DFT results

parallel bilayer of WSi2N4 midway between AbBcBbA BcCaCcB and AbBcBbA CaAbAaC stacking, ε_xx = ε_yy = +4%, atomic planes listed from the bottom, A/B/C for anions and a/b/c for cations | HSE06-D3(BJ) on r²SCAN+rVV10 geometries (remark: not checked against measurements; sensitive to the layer spacing, which this method didn't relax) | stacking energy relative to AbBcBbA BcCaCcB 23.83 meV per unit cell